Simulation summary

With r²SCAN+rVV10//rev-vdW-DF2, we obtain for the reaction SiCl4* → SiCl3* + Cl* on Si-terminated tetragonal WSi2(112) precovered with 6.4 Br per nm² (1.24 nm² cell) (remark: the same calculation in rev-vdW-DF2 missed its lab check on clean surfaces' barriers; the surface itself rearranges; the layer rearranges into a lower form than its reference; the layer has a lower arrangement that the search missed; counts from the reactant's rearranged layer; the top may be too high, as its layer is in a higher form than the reactant's) a forward barrier Ea,fwd, referenced to the adsorbed reactant of 1.93 eV. With r²SCAN+rVV10//rev-vdW-DF2, we obtain for the reaction Al(EtCp)(CH3)2* → Al(CH3)2* + (EtCp)* on Al/Ir-terminated IrAl(110) (remark: the same calculation in rev-vdW-DF2 missed its lab check; an adsorbate's ring lies on the surface, and has nearly left its metal) a forward barrier Ea,fwd, referenced to the adsorbed reactant of 0.80 eV. With rev-vdW-DF2, we obtain for Si2Cl6(ads) → SiCl2SiCl3(ads) + Cl(ads) on C54 TiSi2(111) (Si termination, CH3CH(CH3)O precoverage 3.7 nm⁻²) (supercell area of 1.36 nm²) (remark: this method missed its lab check on clean surfaces' barriers; the surface itself rearranges; the barrier may be too low, as DFT didn't follow the whole path) a forward barrier Ea,fwd, referenced to the adsorbed reactant of 0.83 eV and an apparent activation energy relative to the gas-phase reactant of 0.26 eV. With rev-vdW-DF2, we obtain for the formation of N(CH3)2* and NH2* from (CH3)2NNH2* on ruthenium (0001) precovered with PF3 at an areal density of 2.9 × 10¹⁴ cm⁻² (supercell area of 1.02 nm²) (remark: this method missed its lab check on clean surfaces' barriers) a forward barrier Ea,fwd, referenced to the adsorbed reactant of 0.48 eV and a TS energy shift, covered minus clean surface, gas-referenced of -0.20 eV. With optB88-vdW//rev-vdW-DF2, we obtain for the bond scission (CH3)2NNH2(a) → CH3N(CH2)NH2(a) + H(a) on Mo(110) with an ethylbenzene adlayer of 1.7 molecules/nm² (1.75 nm² cell, PhEt: ethylbenzene) (remark: the same calculation in rev-vdW-DF2 missed its lab check on clean surfaces' barriers; the search may have missed a lower arrangement of the layer) a forward barrier Ea,fwd, referenced to the adsorbed reactant of 0.44 eV. With rev-vdW-DF2, we obtain for the reaction TiCl4* → TiCl3* + Cl* on Al-terminated γ-TiAl(110) precovered with 6.6 C2H5 per nm² (supercell area of 1.37 nm²) (remark: this method missed its lab check on clean surfaces' barriers; the surface itself rearranges; the program warned about an electronic state; an adsorbed state may be short-lived; the saddle has no imaginary mode on a rigid slab; the layer rearranges into a higher form than its reference, and a lower one may exist; may include a further rebuilding of the surface) a forward barrier Ea,fwd, referenced to the adsorbed reactant of 1.76 eV. Calculations on the splitting of surface-bound NH3 into surface-bound NH2 and H on the rhodium (211) surface already carrying 1.7 ethylcyclopentadienyl ligands per square nanometer (supercell area of 1.78 nm²) with RPBE//rev-vdW-DF2 yield a forward barrier Ea,fwd, referenced to the adsorbed reactant of 1.12 eV and a reverse activation barrier from the separately adsorbed products of 1.45 eV. With RPBE//rev-vdW-DF2, we obtain for SiHI3(ads) → SiI3(ads) + H(ads) on Si-terminated Mo5Si3(110) (remark: it probably has a faster way to split; DFT didn't follow the whole path; the reactant is unbound in this method, so this means little) a forward barrier Ea,fwd, referenced to the adsorbed reactant of 0.42 eV.